First-principles data

Within r²SCAN, Ag at the symmetric Σ11 (113)[1-10] tilt GB in face-centered cubic Cu (substituted for Cu, areal solute concentration 4.72 atoms/nm²) is found to have a min. Ag-Cu interatomic distance, d_min of 2.52 Å, a net Bader charge of the Ag solute atom of -0.15 e and a Δδn (normal expansion, relative to clean GB) of 0.19 Å.